Computed values

Ba5P4 (100) (#62), slab thickness = 8.3 Å
functional: GGA-PBE
remark: doubtful: it includes the strain energy of another functional's geometry
E_surf: 0.5 J/m²

Cu2Sb-type MnAlGe (P4/nmm), (100) surface, 3.8 Å film
functional: DFT-LDA
remark: doubtful: it includes the strain energy of another functional's geometry
E_surf: 1.7 J/m²

PtNiAl2 (110) (#47), slab thickness = 6.4 Å
functional: LDA (VWN)
remark: doubtful: it includes the strain energy of another functional's geometry
E_surf: 1.6 J/m²

RuIr (11-20) (#187), slab thickness = 6.8 Å
functional: GGA-PBEsol
E_surf: 3.7 J/m²